We ran r2SCAN+U on Ba₃CeFe₂O₈ (barium cerium iron oxide) (P3̄m1) and found that its iron 3d occupation number per atom is 5.7, its barycentre of the filled part of the Fe 3d band referenced to the valence band edge E_v is -4.83 eV, its oxygen 2p occupation number per atom is 5.1 and its barycentre of the filled part of the O 2p band referenced to the valence band edge E_v is -2.06 eV.